Computed values

r2SCAN + dilute-defect thermodynamics gives Al₆Re (No. 63) (0.2 atomic percent excess aluminum) (remark: this method missed its lab check on diffusion in compounds; a lower path may exist; may depend on the cell's size) an effective activation energy for divacancy-mediated diffusion along the b axis at 300 °C (formation + migration) of 4.67 eV.